DFT results

Nb10Sn7 [P-31m], 119Sn Mössbauer spectrum; r2SCAN; mean isomer shift δ with respect to CaSnO<sub>3</sub> or SnO<sub>2</sub>: 1.61 mm/s